First-principles data

formula	symmetry	functional	result
GaSb:Zn (N_Zn = 10^20.12 cm⁻³, T<sub>growth</sub> = 695 °C, anion share = 0.9)	-	HSE (33% exact exchange) defect energies in mass action	log10 of the holes per cm³ 20.11; supersaturation -0.279 eV
NV⁻ in diamond with back Si at (+0.5, +0.5, 0)% strain, 0.555% ¹³C and 10% ²⁹Si	-	r2SCAN with core polarisation	contact coupling a of ¹³C at C1 151 MHz
orthorhombic NiBaC<sub>2</sub>	No. 38	DFT (r2SCAN)	volume 15.8 Å³ per atom
Sr2ZnGe2OSe6	P-421m	HISS	computed band gap by HISS 2.89 eV; computed excess of the least direct gap over the band gap by HISS 0.09 eV